DFT results

Q: What does DFT-r2SCAN give for Tl2BaIrO6 in Pmn21?
A: The magnetisation is 0.090 T and the spin polarisation at Fermi level is -76 %.

Task: estimate the r²SCAN+U result for RaMnOsO<sub>6</sub> in C2.
Answer: mean Bader charge (Ra) 1.75 e, mean Bader charge (Mn) 2.00 e, mean Bader charge (Os) 2.54 e and mean Bader charge (O) -1.05 e

Q: What does r²SCAN+rVV10 give for Rb<sub>3</sub>PmSb<sub>2</sub>Te<sub>6</sub> in C2/m?
A: The electron mass (along a) is 0.35 m_e, the electron mass (along b) is 0.38 m_e and the electron mass (normal to the ab plane) is 3.8 m_e.

Task: estimate the r²SCAN+rVV10 result for C<sub>16</sub>H<sub>13</sub>ClFN<sub>3</sub>O<sub>2</sub>S in P-1.
Answer: hole mass (along a) 1.7 m_e